Computed values

| compound | case | method | remark | projection of the CBM state onto Ta [%] | minority-minus-majority spin splitting of the conduction band minimum (CBM) [eV] |
|---|---|---|---|---|---|
| cubic SrTiO3 (Pm-3m) with a 12.5% Ta fraction on the Ti sublattice (2.1×10²¹ cm⁻³) | periodically repeated neutral dopants, lattice constants fixed at the undoped r2SCAN values, no SOC | TASK on r2SCAN geometries | not checked against measurements; forms that distort the whole host were lower | 8.8 | 0.047 |